When the reaction Ru(tmm)(CO)3 → Ru(tmm)(CO)2* + CO (Ru(tmm)(CO)3 = tricarbonyl(trimethylenemethane)ruthenium) on amorphous SiO2 with 4.1 F per nm² (1.45 nm² cell) is calculated with r2SCAN+rVV10 (remark: one patch of a glass that a learned potential made; the slab has a lower form), the length of the new Ru-O bond in the product is 2.35 Å.
When the reaction O-H* + Ru(EtCp)(NC4H4) → O-Ru(EtCp)* + pyrrole (Ru(EtCp)(NC4H4) = (ethylcyclopentadienyl)(pyrrolyl)ruthenium) on β-Si3N4(0001) surface terminated with 6.0 OH nm⁻² and 6.0 NH nm⁻² (surface cell area 1.50 nm²) is calculated with r2SCAN+rVV10 (remark: the slab has a lower form), the length of the new Ru-O bond in the product is 1.94 Å.